Computed values

- amorphous Hf oxynitride with 44% N: r²SCAN+rVV10 (remark: a learned potential made the glass) ρ 9.943 g/cm³, Young modulus 167 GPa, average cation CN 5.91, mean bond length 2.132 Å, ΔE_form -2.80 eV per atom
- Zn0.42Sn0.27Ge0.18Al0.13O1.515 glass: r²SCAN+rVV10 (remark: a learned potential made the glass) ρ 5.457 g/cm³, Young modulus 108 GPa, average cation CN 4.88, mean bond length 1.963 Å, ΔE_form -1.89 eV per atom
- non-crystalline B22Co71Ta7: DFT (r2SCAN) (remark: a learned potential made the glass) ρ 9.369 g/cm³, average CN 12.2, mean bond length 2.428 Å, ΔE_form -0.00539 eV per atom
- amorphous Co66Nb18Ta16: DFT (r2SCAN) (remark: a learned potential made the glass) ρ 10.69 g/cm³, average CN 12.4, mean bond length 2.656 Å, ΔE_form 0.0515 eV per atom
- Ga26Ge6Se62Si6 glass: r²SCAN+rVV10 (remark: a learned potential made the glass) ρ 4.371 g/cm³, Young modulus 25.8 GPa, average CN 3.01, mean bond length 2.409 Å, ΔE_form -0.490 eV per atom
- Y0.73Hf0.14Ta0.13O1.7 glass: r²SCAN+rVV10 (remark: a learned potential made the glass) ρ 6.183 g/cm³, Young modulus 116 GPa, average cation CN 6.25, mean bond length 2.231 Å, ΔE_form -3.73 eV per atom
- Si0.58Y0.28Li0.14O1.65 glass: r²SCAN+rVV10 (remark: a learned potential made the glass) ρ 3.234 g/cm³, Young modulus 77.9 GPa, average cation CN 4.60, mean bond length 1.926 Å, ΔE_form -3.19 eV per atom
- Al0.58Hf0.25Sr0.11Zr0.06OxNy glass (N/(N+O) = 0.43): r²SCAN+rVV10 (remark: a learned potential made the glass) ρ 5.361 g/cm³, Young modulus 142 GPa, average cation CN 4.90, mean bond length 2.065 Å, ΔE_form -2.50 eV per atom
- Bi0.65Ta0.35O1.85 glass: r²SCAN+rVV10 (remark: a learned potential made the glass) ρ 8.550 g/cm³, Young modulus 61.6 GPa, average cation CN 5.60, mean bond length 2.190 Å, ΔE_form -2.08 eV per atom
- Hf0.94Zr0.06OxNy glass (N/(N+O) = 0.47): r²SCAN+rVV10 (remark: a learned potential made the glass) ρ 9.752 g/cm³, Young modulus 166 GPa, average cation CN 5.90, mean bond length 2.133 Å, ΔE_form -2.73 eV per atom
- Si0.9Al0.1O1.95 glass: r²SCAN+rVV10 (remark: a learned potential made the glass) ρ 2.280 g/cm³, Young modulus 69.5 GPa, average cation CN 4.00, mean bond length 1.633 Å, ΔE_form -2.98 eV per atom
- Y0.76Ti0.24O1.62 glass: r²SCAN+rVV10 (remark: a learned potential made the glass) ρ 4.984 g/cm³, Young modulus 127 GPa, average cation CN 6.34, mean bond length 2.231 Å, ΔE_form -3.74 eV per atom
- Ti0.62Zr0.24Al0.07Si0.07O1.965 glass: r²SCAN+rVV10 (remark: a learned potential made the glass) ρ 4.203 g/cm³, Young modulus 119 GPa, average cation CN 5.71, mean bond length 1.975 Å, ΔE_form -3.35 eV per atom
- Si0.64Al0.36O1.82 glass: a learned potential ρ 2.369 g/cm³, number density 70.81 atoms/nm³, average cation coordination 4.064
- Al0.4La0.38Hf0.22O1.61 glass: r²SCAN+rVV10 (remark: a learned potential made the glass) ρ 6.029 g/cm³, Young modulus 106 GPa, average cation CN 5.80, mean bond length 2.194 Å, ΔE_form -3.56 eV per atom
- Si0.65Ba0.23Al0.12O1.71 glass: r²SCAN+rVV10 (remark: a learned potential made the glass) ρ 3.223 g/cm³, Young modulus 58.0 GPa, average cation CN 4.78, mean bond length 2.064 Å, ΔE_form -3.12 eV per atom
- Zn0.68Ga0.32O1.16 glass: r²SCAN+rVV10 (remark: a learned potential made the glass) ρ 5.381 g/cm³, Young modulus 93.0 GPa, average cation CN 4.21, mean bond length 1.945 Å, ΔE_form -1.71 eV per atom
- amorphous La63Y37 oxide: r²SCAN+rVV10 (remark: a learned potential made the glass) ρ 5.804 g/cm³, Young modulus 81.0 GPa, average cation CN 6.11, mean bond length 2.385 Å, ΔE_form -3.70 eV per atom
- non-crystalline B26Co59Y15: DFT (r2SCAN) (remark: a learned potential made the glass) ρ 7.025 g/cm³, average CN 11.3, mean bond length 2.529 Å, ΔE_form -0.101 eV per atom
- Sn0.57Mg0.24In0.11Ga0.08O1.665 glass: r²SCAN+rVV10 (remark: a learned potential made the glass) ρ 6.045 g/cm³, Young modulus 137 GPa, average cation CN 5.64, mean bond length 2.063 Å, ΔE_form -2.02 eV per atom
- amorphous Ag25Sb14Ge9Te52: r²SCAN+rVV10 (remark: a learned potential made the glass) ρ 6.556 g/cm³, Young modulus 32.7 GPa, average CN 4.00, mean bond length 2.846 Å, ΔE_form 0.00337 eV per atom
- Sn0.55Ga0.29Al0.16O1.775 glass: r²SCAN+rVV10 (remark: a learned potential made the glass) ρ 5.812 g/cm³, Young modulus 133 GPa, average cation CN 5.35, mean bond length 1.991 Å, ΔE_form -2.01 eV per atom
- Al0.58Si0.42O1.71 glass: r²SCAN+rVV10 (remark: a learned potential made the glass) ρ 2.762 g/cm³, Young modulus 113 GPa, average cation CN 4.33, mean bond length 1.739 Å, ΔE_form -3.07 eV per atom
- Ti0.36Ta0.32La0.18Ba0.14O1.93 glass: r²SCAN+rVV10 (remark: a learned potential made the glass) ρ 6.020 g/cm³, Young modulus 87.1 GPa, average cation CN 6.32, mean bond length 2.241 Å, ΔE_form -3.36 eV per atom